DFT results

Compound & Symmetry & System & Theory & Remark & Result \\
\hline
rhombohedral Cd$_{3}$Zn$_{4}$Se$_{7}$ & R3m & - & PET-OMat-S (machine-learned potential) & without LO-TO splitting & maximum zone-center phonon frequency (no LO-TO splitting) 222 cm⁻¹ \\
monoclinic InSi$_{3}$C$_{3}$N & Pm & - & SCAN+rVV10 & - & electron effective mass m* 0.43 m₀ \\
Ta3In & P4/mmm & +1.2% biaxial strain in the (100) plane & HISS+SOC & - & lowest zone-center optical phonon frequency (negative if imaginary) 113.3 cm⁻¹ \\
hexagonal HfAlSi & P-62m & - & HSE06 & - & calculated bandgap energy 0.00 eV \\
tetragonal KCd$_{2}$GaSe$_{4}$ & I-4 & - & r2SCAN & - & volume 30.1 Å³ per atom \\
RbKZn2As2 & P-3m1 & - & LDA & - & harmonic mean of the directional hole effective masses 0.095 m₀ \\
trigonal MgBeZn$_{4}$S$_{6}$ & P3m1 & with the lattice vectors of MgBeZn$_{4}$Se$_{6}$ & PBEsol & - & calculated min. direct gap 1.780 eV \\
tetragonal VCrNi$_{8}$ & P4/m & (001) biaxial strain, ε = +1.2% & PBEsol & - & volume 10.6 Å³ per atom \\
tetragonal Rb4OBrI & I4mm, No. 107 & - & PBEsol & - & volume 37.4 Å³ per atom \\
CrB-type yttrium monosilicide & - & uniaxially strained by -0.8% along [100] & PBEsol & without LO-TO splitting & maximum zone-center phonon frequency (no LO-TO splitting) 349 cm⁻¹ \\
tetragonal Mg$_{4}$Co & I4/m & - & SevenNet-l3i5 (machine-learned potential) & - & volume 19.1 Å³ per atom \\
hexagonal Si$_{2}$CGe & P6$_{3}$mc & - & HSE06 & without LO-TO splitting & maximum zone-center phonon frequency (no LO-TO splitting) 747 cm⁻¹ \\
Li2O & Pnma & - & LDA & doubtful: it includes the strain energy of another functional's geometry & energy difference ΔE with respect to the Fm-3m phase 78.07 meV atom⁻¹ \\
hexagonal ScPtAl & P-62m & - & PET-MAD-S 1.6 (machine-learned potential) & - & volume 17.5 Å³ per atom \\
triclinic I$_{8}$BrCl$_{3}$ & P1 & (100) biaxial strain, ε = -1.5% & LDA & - & calculated bandgap energy 1.18 eV \\
W3Mo3Al2 & P-4m2 & - & PBEsol & without LO-TO splitting & maximum zone-center phonon frequency (no LO-TO splitting) 351 cm⁻¹ \\